Simulation summary

compound; case; theory; remark; thermochemical threshold energy at 0 K [eV]
the gas-phase dissociative ionization e⁻ + Si(O)H(OH) → Si(O)H + OH⁺ + 2 e⁻; -; CCSD(T)//ωB97X-D3(BJ); not checked against measurements; 18.36
gas-phase dissociative electron attachment e⁻ + AsHMe2 → AsHMe⁻ + CH3; -; B2GP-PLYP-D3(BJ)//ωB97X-D3(BJ); not checked against measurements; 1.80
PdBr⁻ + Br dissociation channel of electron attachment to an isolated PdBr2 molecule; -; PBE0-D3(BJ)//ωB97X-D3(BJ); not checked against measurements; -0.18
electron-induced heterolysis V(NH2)2 → V(NH2)⁺ + NH2⁻ in the gas phase; -; PBE0-D3(BJ)//ωB97X-D3(BJ); not checked against measurements; 9.68
gas-phase dissociative electron attachment e⁻ + Sn(OMe)4 → Sn(OMe)3⁻ + OCH3; -; PBE0-D3(BJ)//ωB97X-D3(BJ); not checked against measurements; -0.13
gas-phase ion-pair formation e⁻ + La(OMe) → La⁺ + OCH3⁻ + e⁻; -; CCSD(T)//ωB97X-D3(BJ); "not checked against measurements; an atom's spin-orbit lowering may be too small"; 9.18
gas-phase ion-pair formation e⁻ + GeMe(OH)2 → Ge(OH)2⁺ + CH3⁻ + e⁻; -; r2SCAN-D4//ωB97X-D3(BJ); not checked against measurements; 10.63
gas-phase EI fragmentation pathway Mo(O)H2 + e⁻ → Mo(O)H + H⁺ + 2e⁻; -; PBE0-D3(BJ)//ωB97X-D3(BJ); not checked against measurements; 16.48
dissociative ionization of gas-phase VI2 by electron impact to give VI⁺ + I + 2e⁻; -; r2SCAN-D4//ωB97X-D3(BJ); "not checked against measurements; includes a large, rough spin-orbit shift"; 10.57
CBr3⁻ + Cl dissociation channel of electron attachment to an isolated CClBr3 molecule; -; CCSD(T)//ωB97X-D3(BJ); not checked against measurements; 0.51
the gas-phase dissociative electron attachment e⁻ + SiF3(NCO) → SiF3⁻ + NCO; -; B2GP-PLYP-D3(BJ)//ωB97X-D3(BJ); not checked against measurements; 3.24
the gas-phase dissociative ionization e⁻ + AlMe(SH) → Al(SH)⁺ + CH3 + 2 e⁻; -; r2SCAN-D4//ωB97X-D3(BJ); not checked against measurements; 10.17
SiHI2⁻ + F dissociation channel of electron attachment to an isolated SiHFI2 molecule; -; PBE0-D3(BJ)//ωB97X-D3(BJ); not checked against measurements; 3.37
gas-phase electron-impact dissociative ionization CH2CHO + e⁻ → CH2⁺ + HCO + 2e⁻; parent molecule: vinoxy radical; ωB97M-V//ωB97X-D3(BJ); not checked against measurements; 14.55
dissociative electron attachment to gas-phase YOCl yielding Cl⁻ and YO; -; ωB97M-V//ωB97X-D3(BJ); not checked against measurements; 1.20
dissociative ionization of gas-phase SiFCl2 by electron impact to give SiFCl⁺ + Cl + 2e⁻; -; ωB97M-V//ωB97X-D3(BJ); not checked against measurements; 12.73
gas-phase dissociative ionization e⁻ + Ti(OEt)3 → Ti(OEt)2 + OEt⁺ (rearranged) + 2 e⁻; -; B2GP-PLYP-D3(BJ)//ωB97X-D3(BJ); not checked against measurements; 10.94
the gas-phase dissociative ionization e⁻ + RuOF → RuF + O⁺ + 2 e⁻; -; ωB97M-V//ωB97X-D3(BJ); "not checked against measurements; a ground state's spin is unsure"; 18.69
dissociative ionization of gas-phase GeHF2 by electron impact to give GeHF⁺ + F + 2e⁻; -; PBE0-D3(BJ)//ωB97X-D3(BJ); not checked against measurements; 13.48
the gas-phase dissociative electron attachment e⁻ + Te(vinyl)2 → Te(vinyl)⁻ + C2H3; -; r2SCAN-D4//ωB97X-D3(BJ); not checked against measurements; 0.51
the gas-phase ion-pair formation e⁻ + NbF5(NH3) → NbF4(NH3)⁺ + F⁻ + e⁻; -; r2SCAN-D4//ωB97X-D3(BJ); not checked against measurements; 9.32
gas-phase dissociative ionization e⁻ + BBr3(SMe2) → BBr2(SMe2) + Br⁺ + 2 e⁻; -; PBE0-D3(BJ)//ωB97X-D3(BJ); not checked against measurements; 15.60
the gas-phase dissociative electron attachment e⁻ + GeMe3(OSiH3) → GeMe3⁻ + SiH3O; -; r2SCAN-D4//ωB97X-D3(BJ); not checked against measurements; 3.45
gas-phase EI fragmentation pathway HfHF3 + e⁻ → HfF3 + H⁺ + 2e⁻; -; PBE0-D3(BJ)//ωB97X-D3(BJ); not checked against measurements; 16.90
gas-phase dissociative ionization e⁻ + Ge(OEt) → Ge⁺ + OEt + 2 e⁻; -; ωB97M-V//ωB97X-D3(BJ); "not checked against measurements; a structure keeps a stray imaginary mode"; 11.26
gas-phase dissociative ionization e⁻ + AlH3(NEtMe2) → AlH2(NEtMe2)⁺ + H + 2 e⁻; -; CCSD(T)//ωB97X-D3(BJ); not checked against measurements; 8.82
gas-phase dissociative ionization e⁻ + GeMe3(OPh) → GeMe2(OPh)⁺ + CH3 + 2 e⁻; -; ωB97M-V//ωB97X-D3(BJ); not checked against measurements; 9.79
the gas-phase dissociative ionization e⁻ + SnH2(tBu) → SnH(tBu) + H⁺ + 2 e⁻; -; r2SCAN-D4//ωB97X-D3(BJ); not checked against measurements; 15.78
gas-phase dissociative electron attachment e⁻ + Mo(O)EtCl → MoEtCl + O⁻; -; CCSD(T)//ωB97X-D3(BJ); "not checked against measurements; some of this molecule's thresholds have a large triples correction; a ground state's spin is unsure"; 5.11
gas-phase dissociative ionization e⁻ + SiMe2(OSiMe3)2 → CH3Si(O)(CH3)OSi(CH3)3 + SiMe3⁺ + 2 e⁻; parent molecule: octamethyltrisiloxane; r2SCAN-D4//ωB97X-D3(BJ); not checked against measurements; 11.87
the gas-phase dissociative ionization e⁻ + WCl4Br → WCl3Br⁺ + Cl + 2 e⁻; -; B2GP-PLYP-D3(BJ)//ωB97X-D3(BJ); not checked against measurements; 10.75
gas-phase dissociative ionization e⁻ + SiH3(nBu) → SiH3⁺ + nBu + 2 e⁻; -; CCSD(T)//ωB97X-D3(BJ); not checked against measurements; 11.71